First-principles data

* Ag2Cr2GeS6 (C2/m), (010) surface, ending in GeS2 over AgCr, from the bulk band edges: HSE06 electron affinity χ 4.9 eV
* Mg2S2SeZn (Cmc2_1), (110) slab, outermost layer MgZnSeS, subsurface Mg2S2, from the bulk band edges: r2SCAN electron affinity χ 3.2 eV